First-principles data

Crystal & Symmetry & System & Method & Remark & Result & expt. \\
\hline
(11$\bar{2}$0) rhombohedral AgInTe$_{2}$ surface & R3m & t$_{film}$ = 7.0 Å & DFT (PBE) & - & IP 5.03 eV & - \\
tetragonal AsCoLi & P4/nmm & - & DFT (PBEsol) & - & DOS near E$_{F}$ (about ±0.2 eV) 0.794 states/eV per atom & - \\
HfSnSi2O8 & Cmm2 & Cl substituting for O (site 4 of 4), 1 in 16 & DFT (PBE) & doubtful & total magnetic moment per cell 0.250 Bohr magnetons; largest local magnetic moment (spin contribution) 0.096 Bohr magnetons & - \\
(100) tetragonal GaSe$_{2}$Tl surface & I4/mcm & t$_{film}$ = 11.7 Å & HSE06@PBE & - & calculated minimum vertical band gap 1.049 eV & - \\
filled skutterudite Fe$_{4}$LaSb$_{12}$ & - & neutral vacant iron site (Va$_{\mathrm{Fe}}$), supercell of 34 atoms & DFT (PBEsol) & doubtful & total magnetic moment per cell 0.001 Bohr magnetons; largest local magnetic moment (spin contribution) 0.002 Bohr magnetons & - \\
trigonal MoS$_{2}$Te$_{2}$W & P3m1 & neutral vacant molybdenum site (Va$_{\mathrm{Mo}}$), relative to the pure elements, supercell of 24 atoms & SevenNet-l3i5 (machine-learned potential) & doubtful: it includes the strain energy of another functional's geometry & E$_{f}$ 2.58 eV & - \\
(100) orthorhombic CoSiV surface & Pnma & t$_{film}$ = 5.9 Å & WC & doubtful: it includes the strain energy of another functional's geometry & surface energy γ 3.52 J/m² & - \\
trigonal AlMoSi & P3$_{2}$12 & indium-for-aluminum substitution (In$_{\mathrm{Al}}$), 1 out of 9 & DFT (PBEsol) & - & ΔE$_{sub}$ 1.74 eV & - \\
GdCl3 & P63/m & (0001) surface, 4.1 Å film & DFT (PBE) & - & E$_{vac}$ − E$_{CBM}$ 5.60 eV & - \\
tetragonal PbSeSnTe & P4/mmm & - & DFT (PBEsol) & - & calculated E$_{gap}$ 0.00 eV & - \\
L12 Co$_{3}$Nb & - & - & DFT (PBEsol) & - & a-axis lattice constant 3.591 Å; volumetric mass density 9.675 g/cc; average nearest-neighbor distance 2.539 Å; minimum interatomic distance 2.539 Å & - \\
TiTaC2 & R-3m & - & DFT (PBE) & - & DOS near E$_{F}$ (about ±0.2 eV) 0.287 states/eV per atom; ⟨v$_{F}$⟩ 6.900 10⁵ m/s & - \\
rhombohedral AlIr & R$\bar{3}$m & - & DFT-LDA & - & a-axis lattice constant 2.808 Å; c-axis lattice parameter 12.11 Å; volumetric mass density 13.20 g/cc; average nearest-neighbor distance 2.589 Å; minimum interatomic distance 2.589 Å & AlIr (Pm-3m): density = 13.709 g/cm³ (X-ray) \\
hexagonal PW & P$\bar{6}$m2 & oxygen-for-phosphorus substitution (O$_{\mathrm{P}}$), 1 out of 18 & DFT (PBEsol) & - & DOS near E$_{F}$ (about ±0.4 eV) 0.412 states/eV per atom & - \\
(0001) lonsdaleite-type Sn surface & - & 7.6-Å-thick slab passivated with hydrogen & vdW-DF-C09 & - & IP 4.66 eV & - \\
monoclinic CaCdCl$_{4}$ & C2/m & - & PBEsol+D3(BJ) & doubtful & directionally averaged hole effective mass (harmonic mean) 1.524 mₑ & - \\
AlIn$_{5}$Te$_{6}$ & - & two-dimensional crystal & HSE06@PBE & doubtful & E$_{vac}$ − E$_{CBM}$ 3.50 eV & - \\
InLiO & P4/mmm & F substituting for O, 1 in 8 & DFT (PBE) & - & ΔE$_{sub}$ -2.05 eV & - \\
Ga$_{2}$In$_{4}$S$_{5}$Se & - & two-dimensional crystal & DFT (PBE) & doubtful & E$_{vac}$ − E$_{CBM}$ 4.43 eV & - \\
Zn2NCl & R3m & sheet, 3 layers & PET-OMAD-S+D3(BJ) (machine-learned potential) & - & energy of cleavage 0.50 J/m² & - \\
(100) tetragonal Ni$_{2}$Si$_{2}$Y surface & I4/mmm & t$_{film}$ = 4.0 Å & DFT-LDA & - & WF 4.41 eV & - \\
(11$\bar{2}$0) trigonal ordered CdSe$_{0.5}$Te$_{0.5}$ surface & P3m1 & t$_{film}$ = 8.8 Å & DFT-LDA & - & calculated E$_{gap}$ 1.45 eV & - \\
(111) Si-I surface & - & 9.4-Å-thick slab passivated with hydrogen & HSE06@PBE & - & E$_{vac}$ − E$_{CBM}$ 3.41 eV & - \\
(001) tetragonal ordered Zr$_{0.5}$Ti$_{0.5}$O$_{2}$ surface & I4$_{1}$/a & t$_{film}$ = 5.2 Å & DFT (PBEsol) & - & E$_{vac}$ − E$_{CBM}$ 4.19 eV & - \\